one K atom on free-standing monolayer 1T-PtSe2 with two Se vacancies, one in each face and as close as they can be; rev-vdW-DF2 on r2SCAN+rVV10 geometries (remark: not checked against measurements); energy barrier for passing through the monolayer from the landing site 2.52 eV
dissociative electron capture by gaseous TaI3 to give TaI2⁻ and atomic iodine; ωB97M-V//ωB97X-D3(BJ) (remark: not checked against measurements; includes a large, rough spin-orbit shift; a ground state's spin is unsure); thermochemical onset at 0 K 1.26 eV
Mo(110) (bare) against a-Si3N4 terminated by NH2 at 4.3 per nm² and NH at 4.3 per nm², initial uptake of MoCl5 after the inhibitor HCOOH (100 Pa; a layer with a one-molecule gap in each cell wherever it stays), precursor gas at 10 Pa; transition-state theory on r2SCAN+rVV10 (no better than guessing on published processes) (remark: this method missed its lab check on sticking probabilities; first steps on ideal surfaces, not a film's selectivity; one patch of a glass that a learned potential made; the slab has a lower form; this approach missed its lab check on selectivity; uptake on Si3N4 may be too low); base-10 logarithm of the uptake rate on Mo(110) relative to Si3N4 at 250 °C 5.0
CH3CCHC(CH3)O adsorbed on Al/Rh-terminated RhAl(110); rev-vdW-DF2; net charge of the adsorbed species by Bader analysis -0.92 e; ΔΦ_ads at an area of 1.01 nm² per adsorbate -0.89 eV; highest harmonic vibrational frequency of the adsorbate 3047 1/cm
gas-phase reaction SbH2(NHtBu) → SbH2(NH2) + Me2C=CH2; ωB97M(2)//PBE0-D3(BJ) (remark: not checked against measurements); one-step enthalpy of the transition state relative to the reactants at 298 K 280.5 kJ/mol
surface decomposition of SiClF3* to SiClF2* + F* on the Si termination of NiSi2(111); RPBE//rev-vdW-DF2; E_TS relative to the gas-phase reactant 1.37 eV
interstitial S at a high-Σ asymmetric grain boundary in bcc Mo (Σ75, (3 -4 0)/(2 -11 10), 52.2°), position 31 in the MLIP stability order of 93 sites (most stable = 1), coverage of 0.67 solute atoms per nm²; PBEsol (remark: not checked against measurements; the solute changed the boundary's structure); segregation energy relative to the most stable bulk Mo site (negative = bound) -1.28 eV
gas-phase dissociative ionization e⁻ + RhCp(C2Me2) → RhCp⁺ + MeC≡CMe + 2 e⁻, C2Me2: 2-butyne; PBE0-D3(BJ)//ωB97X-D3(BJ) (remark: not checked against measurements); thermochemical onset at 0 K 9.13 eV
amorphous In-Ga-Zn-O (In:Ga:Zn = 4:1:1), O atom (bonded to 3 In and 1 Ga; 3.23 Å from the defect) at an O vacancy holding one H (charge +1; as H on metal; the missing O was bonded to 3 In and 1 Zn; nearest metals In at 2.0 Å, In at 2.2 Å, Zn at 2.3 Å, In at 2.4 Å and Zn at 3.2 Å); r2SCAN (remark: not checked against measurements; a learned potential made the glass; without the cell's charged background, about 0.2 eV higher per unit of positive charge; with the core hole its sign may differ); O 1s binding energy shift in the initial-state approximation, relative to the O mean in the pristine film 0.24 eV; initial-state O 1s core-level binding energy shift relative to the same atom in the defect-free structure 0.06 eV
interstitial O2 in a-In2O3, void-adjacent site average; HSE06 (remark: a learned potential made the glass; not checked against measurements, and a related check on crystals missed); transition level ε(0/2-) measured down from the CBM 0.25 eV; transition level ε(0/-) measured down from the CBM 0.36 eV; transition level ε(-/2-) measured down from the CBM 0.15 eV
an isolated pair of neutral Os and Pt atoms, lowest electronic state found, positive if the Pt end is positive; scalar-relativistic r2SCAN; μ at 1 Å separation -1.09 D; μ at 1.1 Å separation -0.55 D; μ at 1.2 Å separation -0.54 D; μ at 1.3 Å separation 1.55 D; μ at 1.4 Å separation 1.30 D; μ at 1.5 Å separation 1.13 D
monoclinic hafnium(IV) oxide (P21/c, no. 14), substitutional sulfur on the oxygen site (S_O), charge +1, spin 1/2, on the O site with 3 Hf at a mean 2.08 Å, about C1 symmetry, nucleus: O with 3 Hf at 2.06 to 2.23 Å and 1 S at 2.35 Å, 2.35 Å from the atom with the most spin; PBEsol on HSE06 geometries (remark: this charge is never the stable one); ¹⁷O A_iso -34.4 MHz; A_dip(¹⁷O) (A∥ = A_iso + 2A_dip) -39.9 MHz; quadrupolar coupling constant χ of oxygen-17 -2.79 MHz; atomic spin population (Voronoi partitioning) 0.251 electrons
amorphous SiO2 surface with an OH density of 4.1 nm⁻², Mo(CO)6 adsorbed on a full inhibitor layer of (dimethylamino)trimethylsilane (bound by SiMe3(NMe2) + H* → SiC3H9* + C2H7N; 2.8 per nm²), less one molecule per cell,, 1.45 nm² supercell, gas pressure 10 Pa; transition-state theory on optB88-vdW//r2SCAN+rVV10 (remark: not checked against measurements; one patch of a glass that a learned potential made; the slab has a lower form; with estimated vibrations); log10 of the equilibrium site occupancy (fraction of sites) by the intact molecule at 250 °C, neglecting reactions -5.7
bare Ir(111), ordered monolayer of the thiol C18H38S (R-SH → RS* + ½ H2, R = octadecyl), 3.93 molecules per nm², 1 per cell; rev-vdW-DF2 (remark: this kind of calculation missed its lab check; such changes were mostly too negative); work function change upon coating -2.00 eV
amorphous In-Ga-Zn-O (In:Ga:Zn = 3:1:2), In atom (bonded to 5 O at 2.06 to 2.26 Å), quenched structure 6, no defects; LAK on r2SCAN geometries (remark: such values missed their lab check, which had only other elements; a learned potential made the glass); C_Q(¹¹⁵In) -329 MHz
dissociative ionization of gas-phase SiBrI by electron impact to give SiBr⁺ + I + 2e⁻; ωB97M-V//ωB97X-D3(BJ) (remark: not checked against measurements); thermochemical onset at 0 K 9.98 eV
amorphous In-Zn oxide (In:Zn = 1:5), Zn atom (bonded to 4 O; 3.59 Å from the defect) at an O vacancy holding one H (charge -1; as H on metal; the missing O was bonded to 4 Zn; nearest metals Zn at 1.8 Å, Zn at 1.9 Å, Zn at 2.2 Å, Zn at 2.8 Å and Zn at 3.4 Å); HSE06 on r2SCAN geometries (remark: such values missed their lab check; a learned potential made the glass; it may ionize in a larger cell; metals trap two of the electrons, and in HSE06 such forms are almost never as stable as charge +1); ⁶⁷Zn quadrupole coupling C_Q (eQV_zz/h) -16.2 MHz
OH/H-terminated Si(100)-(2×1) (one of each per dimer, all OH on the same side of the dimer row), F atom (bonded to B; one of 3 alike) of intact adsorbed BF3, coverage 0.85 × 10¹⁴ cm⁻²; HSE06 ΔSCF on r2SCAN+rVV10 geometries (remark: not checked against measurements); F 1s core-level shift with respect to B-bound F in gaseous BF3 -4.38 eV
P42/nmc tetragonal ZrO2, Sr on 3.12% of cation sites, compensating O vacancies on 1.56% of O sites, epitaxially strained to the (001) plane of the polar phase at 0% biaxial strain, in its own lowest-energy orientation, single Zr31SrO63 SQS; PBEsol (remark: the same calculation in r2SCAN+rVV10 missed its lab check; the tetragonal cell has distorted in this method); energy referenced to the polar Pca21 film 22.9 meV per formula unit
gas-phase dissociative electron attachment e⁻ + ZnH(tBu) → ZnH + tBu⁻; B2GP-PLYP-D3(BJ)//ωB97X-D3(BJ) (remark: not checked against measurements); thermochemical onset at 0 K 2.67 eV
bare (110) face of tungsten, inhibitor layer of p-toluidine (bound by toluidine → C7H8N* + ½ H2), 1.48 nm² supercell; optB88-vdW//r2SCAN+rVV10 (remark: r2SCAN+rVV10 missed its lab check on layers' densities and losses); saturation coverage, until sites run out or further molecules gain over 2.0 eV less than the first 2.0 molecules per nm²
P substituting for Ni at the (110) twin boundary in MnP-type NiSi, 1.47 solute atoms per nm²; r2SCAN (remark: not checked against measurements); segregation energy from the same sort of site in bulk NiSi (negative if bound) at the most stable site -0.61 eV
Ru(CH2C(CH)CH2) adsorbed on Ru(0001) precovered with 11.8 O per nm², 1.02 nm² cell; rev-vdW-DF2 (remark: this method missed its lab check on clean surfaces; it binds differently on the clean surface); ΔΔE_ads vs. clean surface (positive = weaker binding) 2.19 eV
aqueous cleavage of the Sn-O bond of Sn(OH)3-OGa(OH)2(H2O) (a cluster model of an oxide of In, Ga, Zn or Sn, such as IGZO or ITO) by H3PO4, extra explicit H2O: 3, etchant: 1 mol/L, path: alternative to lowest found, mechanism: metal binds incoming group first; r2SCAN-D4/SMD//B3LYP-D4 (remark: this method missed its lab check; the metal has fewer neighbors than in many solids, so may react far more easily than its film; the metal may hold too few waters; ωB97M-V's barriers on metals are below measured ones; forms with a further bridge, which can be much lower, were left out); Gibbs free energy barrier at 25 °C (largest rise from the reactants or any preceding minimum) 50.7 kJ/mol